- Co3NiAl4 (space group R3): PBE DOS within ~0.2 eV of EF 0.763 states/eV per atom
- Li4NbO4 (space group I4/m), at 4 GPa: PBEsol mean atomic volume 10.1 A^3/atom
- YScAlN3 (space group P3m1): PBE me* 0.29 m_e
- Cd7Pb (space group P4/mmm): PBE DOS within ~0.2 eV of EF 0.378 states/eV per atom
- V2C (space group P-3m1): RPBE DOS within ~0.2 eV of EF 0.510 states/eV per atom, mean Fermi speed 2.092 10⁵ m/s
- Al2B3P5 (space group R3m): HSEsol calculated minimum direct band gap 2.125 eV
- Pt4SiGe3 (space group Pm), -0.5% biaxial strain in the (010) plane: MACE-MPA-0 (machine-learned potential) mean atomic volume 16.3 A^3/atom
- GaAlAs2 (space group P-4m2), -3% biaxial strain in the (001) plane: HSE06@PBE calculated band gap 1.78 eV
- cubic perovskite AlLaO3, +1% uniaxial strain along [110]: GW (G₀W₀@PBE) calculated minimum direct band gap 4.834 eV [experiment: unstrained AlLaO3 (perovskite, R-3c): band gap 5.6 eV]
- WSeTe, sheet, +3% uniaxial strain along a shortest lattice vector: vdW-DF2 work function φ 5.18 eV
- LaYAl2O6 (space group Fm-3m): TPSS calculated minimum direct band gap 3.158 eV
- In3As2Sb (space group P3m1): PBEsol elastic stiffness constant C44 20.98 GPa